Calculated properties

wolframite InTaO4 (P2/c)
functional: DFT-r2SCAN
self-trapped hole (STH) level above Ev: 1.86 eV
hole self-trapping energy: 0.596 eV